Computed values

According to r2SCAN+rVV10, polar orthorhombic (Pca21) HfO2 with Ca on 3.12% of the cation sites and compensating vacancies on 1.56% of the O sites (stress-free cell, one SQS of composition Hf31CaO63, uniform +P to -P reversal, polar ↔ spacer layers) (remark: another path to the same state is lower) has a transition-state cell volume normalized per cation site of 35.39 Å^3 and a calculated energy band gap (at the transition state) of 4.17 eV.
At the rev-vdW-DF2 level, an ordered monolayer of the phosphonic acid C8H19O3P (R-PO(OH)2 → RPO3H* + ½ H2, R = octyl) on clean gold (111) surface (molecular coverage 4.58 nm⁻², 1 per periodic cell) (remark: not checked against measurements; without the herringbone reconstruction) shows a reaction energy per molecule relative to the uncoated surface and gas-phase molecules (negative = favorable) of -1.04 eV, a reaction energy per unit area relative to the uncoated surface and gas-phase molecules (negative = favorable) of -4.7 eV/nm² and a Φ_bare of 5.44 eV.
At the ωB97M-V//ωB97X-D3(BJ) level, the gas-phase dissociation Rh(EtCp)(cod)⁻ → Rh(cod)⁻ + EtCp (cod: 1,5-cyclooctadiene) (remark: not checked against measurements; a ground state's spin is unsure; the ion is at best metastable) shows a dissociation energy at 0 K of 3.64 eV.
According to rev-vdW-DF2, a 2-atom Rh cluster on bare Si0.5Ge0.5(100), with buckled dimers (p(2×2)) (most stable structure found, including reactions with the surface) (remark: the same calculation in r2SCAN+rVV10 missed its lab check; an atom lies within the surface; includes the cost of raising sunken adatoms to the surface; it reacts with the surface, and a lower structure may well be missing) has an energy gain per atom on clustering of isolated adatoms (positive if clustering is favorable) of 0.15 eV.